* AgHgSI (Pmma, no. 51), (001) plane strained biaxially by +2.4%, remaining dimensions unchanged: GW (G₀W₀@r2SCAN) computed minimum direct band gap 2.418 eV